Simulation summary

Compound; System; Functional; Remark; Result
ferroelectric orthorhombic HfO₂; pair made of a Ti-on-Hf substitution and an O vacancy defect (Ti_Hf–Vac_O), charge +1, spin 1/2, on the O site with 4 Hf at a mean 2.18 Å, about C1 symmetry, nucleus: O with 2 Hf at 2.05 to 2.09 Å and 1 Ti at 2.14 Å, 2.14 Å from the atom with the most spin; PBEsol on HSE06 geometries; the electron may be partly the host's own; "¹⁷O Fermi contact term 0.41 MHz; uniaxial hyperfine constant b of the oxygen-17 nucleus (A∥ = a + 2b) -2.90 MHz; ¹⁷O NQCC 2.32 MHz; spin-up minus spin-down electron count in the atom's Voronoi cell 0.033 electrons"
InGaZnO₄ (amorphous); reaction Ga-O + CH3OH → Ga-OCH3 + H-O of one molecule with one Ga-O bond, at one 1.91 Å bond picked for a low transition state, with the attacked Ga bonded to 5 O, and the leaving O to 2 Ga and 1 In at angles of 104° and 105° to the bond; rev-vdW-DF2 on r²SCAN+rVV10 geometries; "barely checked against measurements; a learned potential made the glass; other bonds change too; probably about 0.2 eV too low, to judge by coupled cluster on molecules; the search is unsure in glasses with a metal"; ΔE‡ (relative to the separated gas molecule and glass) 0.93 eV
Ge(001) 2×1 surface without co-adsorbates; "reaction AsHC(CH3)3* → AsH* + H* + CH2C(CH3)2(g) (β-hydride elimination; the group's β H atom goes to a surface Ge atom that is two bonds from its site) at the two atoms of one dimer (Ge-AsHC(CH3)3 and Ge-H), 2.56 nm² cell"; r²SCAN+rVV10; -; formed H-Ge bond length in the final state (FS) 1.55 Å
a-In₂O₃; "In atom (bonded to 4 O; to 5 O without the defect; 3.34 Å from the defect) at two interstitial H from a split H2 (charge 0; as one H on metal and a hydroxyl; the metals nearest to either H are In at 1.7 Å, In at 2.7 Å, In at 2.8 Å, In at 2.9 Å and In at 3.2 Å)"; HSE06 on r²SCAN geometries; "such values missed their lab check, which had only other elements; a learned potential made the glass; includes a lasting rearrangement of the glass"; nuclear quadrupole interaction constant C_Q(¹¹⁵In) 313 MHz
Q³ α-cristobalite SiO₂(101) surface (4.9 SiOH nm⁻²); "band of the rock of CH3 bonded to Ga (the lower in wavenumber of 2 such; 2 modes per cell) at the reacting site after the step Hf-O-H* + GaMe3 → Hf-O-GaMe2* + CH4 (earlier: HfCl4 binds at O-H and loses Cl as HCl, then H2O replaces the grafted group's Cl with OH, releasing HCl (three times)), 1.6 nm² cell"; r²SCAN+rVV10; "not checked against measurements; the product may have lower forms"; surface-normal component of the infrared intensity per cell 7.1 km/mol
tungsten diffusion along the (112̄2)[11̄00] symmetric tilt grain boundary in hexagonal close-packed ruthenium; -; RPBE; the same calculation in r2SCAN missed its lab check; "relative energy of substitutional W, referenced to the most stable W state there 0.00 eV; energy of the W–vacancy complex on Ru sites above the most stable W configuration there 2.10 eV"
SiH₃CH₃(ads) → CH₃(ads) + SiH₃(ads) on the Si-terminated (101̄2) surface of TaSi₂ at a N(CH₃)₂ precoverage of 3.9 nm⁻²; 1.53 nm² cell; r²SCAN+rVV10//rev-vdW-DF2; "the same calculation in rev-vdW-DF2 missed its lab check on clean surfaces' barriers; the layer rearranges into a higher form than its reference, and a lower one may exist; only an estimate, as no saddle converged"; E_TS relative to the gas-phase reactant 1.95 eV
CH₃C(CH₂)OH on the mixed aluminum/ruthenium-terminated RuAl (110) surface; -; rev-vdW-DF2; this method missed its lab check; "adsorption energy E_ads (negative = bound) -1.41 eV; formation energy E_f with respect to gaseous CH₄, H₂O and H₂ 1.94 eV"